DFT results

Within DFT (PBE), L10 AuPd (P4/mmm) is found to have an average Fermi velocity of 5.185 10⁵ m/s.